| Formula | Space group | Case | Functional | Result | observed |
|---|---|---|---|---|---|
| Cs2Mn3S4 | Ibam | - | DFT (r2SCAN) | shear modulus 18 GPa; Young's modulus 44 GPa | - |
| barium oxide | P42/mmc, #131 | - | DFT (r2SCAN) | electronic permittivity by r2SCAN 3.71 | BaO (rocksalt, Fm-3m): electronic permittivity = 3.83 |
| Br4 Cu1 Fe1 | P-42c, #112 | - | r2SCAN+U+rVV10 | largest atomic moment 3.83 μB; magnetisation 0.00 T; lead of parallel spins over the best other order -8.2 meV per magnetic atom | - |
| Fe1 Ti2 V1 | Fm-3m, #225 | - | DFT (PBEsol) | energy of formation -0.1 eV per atom | - |
| As1 Se3 V3 | Cm, #8 | - | r2SCAN+rVV10 | net moment 0.0 μB per atom | - |
| Ca3MoO5 | Cmcm | - | r2SCAN+U | shear modulus 59 GPa; Young's modulus 152 GPa | - |
| CsCl-type lanthanum nitride | - | - | DFT (r2SCAN) | energy of formation -0.9 eV per atom | LaN (Fm-3m): formation enthalpy = -303 kJ/mol (298 K) |
| O3 Ta2 | R-3, #148 | - | hybrid DFT (HSE06) | calculated band gap 1.0 eV | - |
| F2 H1 Li6 N6 Tc3 | P63/mcm, #193 | - | hybrid DFT (HSE06) | density 4.46 g/cm³; energy above competing phases 175 meV/atom | - |
| ordered Zr1.5Ti0.5O3 | R3, #146 | - | DFT (r2SCAN) | net moment 0.0 μB per atom | - |
| PbCrO4 | P21/c | (110) surface | r2SCAN+rVV10 | semilocal ionisation energy 7.48 eV; semilocal electron affinity 5.52 eV | - |
| As1 Cr3 | Pm-3n, #223 | - | DFT (r2SCAN) | shear modulus 79 GPa; Young's modulus 153 GPa | - |
| cobalt oxyfluoride | Pmn21, #31 | - | DFT (r2SCAN) | net moment 0.0 μB per atom | - |
| Si3B10C | Cm | - | DFT (r2SCAN) | energy of formation 0.0 eV per atom | - |
| Co1 Ru1 | Pmma, #51 | - | DFT (r2SCAN) | bulk modulus 249 GPa | - |
| Nb4 O5 | P42/nmc, #137 | - | DFT (r2SCAN) | density 7.02 g/cm³; energy above competing phases 14 meV/atom; cohesive energy 6.85 eV/atom | - |
| Cd1 Fe2 S4 | I-4, #82 | - | DFT (r2SCAN) | volume 23 Å³ per atom | - |
| (113)-oriented CuAu-type copper gallium diselenide surface | - | - | DFT (r2SCAN) | surface energy 0.5 J/m² | - |
| ordered Zr0.5Ti0.5Mn2 | F-43m, #216 | - | DFT (PBEsol) | net moment 0.4 μB per atom | - |
| Cu2MnTiO6 | P2/m | - | r2SCAN+U | energy above competing phases 31 meV/atom; states at Fermi level 0.02 per eV per atom | - |
| Co1 Mn2 Ni2 Si1 | C2/m, #12 | - | DFT (r2SCAN) | volume 12 Å³ per atom | - |
| Ag1 Co2 In1 Te6 | P21, #4 | - | r2SCAN+rVV10 | density 7.50 g/cm³; energy above competing phases 119 meV/atom; cohesive energy 3.21 eV/atom; states at Fermi level 0.27 per eV per atom | - |
| Ba1 I6 Mg1 Na2 | P21, #4 | - | DFT (r2SCAN) | energy of formation -1.6 eV per atom | - |
| (001)-oriented N4 Na1 Nb2 Ta1 surface | Pmma, #51 | - | DFT (r2SCAN) | work function 2.3 eV | - |
| Al1 Ge1 Mg1 N3 | Pna21, #33 | - | DFT (r2SCAN) | net moment 0.0 μB per atom | - |
| (100)-oriented iron ditelluride surface | C2/m, #12 | - | r2SCAN+rVV10 | work function 4.8 eV | - |
| CrGa4Ge | P4/mmm | - | DFT (r2SCAN) | energy of formation 0.2 eV per atom | - |
| S5 Y3 | P2, #3 | - | r2SCAN+rVV10 | volume 22 Å³ per atom | - |
| Al1 B4 Fe2 Mn2 | Immm, #71 | - | DFT (PBEsol) | bulk modulus 248 GPa | - |
| Mg1 Na1 O6 Ta1 Ti1 | P21, #4 | - | DFT (PBEsol) | energy of formation -2.8 eV per atom | - |
| (001)-oriented Ba2 La1 Nb4 O15 Ru1 surface | P4/mbm, #127 | - | DFT (r2SCAN) | surface energy 1.1 J/m² | - |
| (013)-oriented In1 Sb1 Sn3 surface | Imma, #74 | - | r2SCAN+rVV10 | surface energy 0.7 J/m² | - |